DFT results

crystal, case, method, remark, isotropic ¹¹⁵In hyperfine coupling a [MHz], axial ¹¹⁵In hyperfine coupling b (A∥ = a + 2b) [MHz]
c-In2O3, "nitrogen-titanium pair (NO–TiIn), charge +1, spin 1/2, on the In site with 6 O at a mean 2.19 Å, about C1 symmetry, nucleus: In with 5 O at 2.09 to 2.20 Å and 1 N at 2.50 Å, 2.5 Å from the atom with the most spin", HSE06, this charge is never the stable one; the isotropic part lacks core polarization, -203, 10.9
zinc-blende InP, "magnesium-vacancy pair (MgIn–VP), charge +1, spin 1/2, about C3v symmetry, nucleus: In with 4 P at 2.55 to 2.59 Å, 4.03 Å from the atom with the most spin, mean of 3 alike", DD-PBE0 on HSE06 geometries, this charge is never the stable one; the isotropic part lacks core polarization, 29.1, 2.84